Simulation summary

At the HSE06 level, Mg₃ZnTe₄ (space group I-42m) shows a computed bandgap of 3.00 eV.

Experimentally, MnNb3S6 (P6322) has a density of 4.78 g/cm³ (X-ray). According to r²SCAN, MnNb₃S₆ (space group P6₃22) has a ρ of 4.73 g/cm^3, an energy relative to the most stable decomposition products of -17 meV/atom, a cohesive energy of 5.35 eV per atom and a D(E_F) of 0.33 per eV per atom.